ωB97M-V/C-PCM//B3LYP-D4 gives HF₂⁻-mediated Si–O bond scission in the SiO₂ model cluster Si(OH)F₂-OSiH₃ in water (associative pathway, 4 additional explicit waters, etchant concentration 1 mol/L) (remark: this method missed its lab check; the change with temperature is unreliable) a log10 of the per-bond transition state theory rate in s⁻¹ at 80 °C in 1 M etchant of 6.7.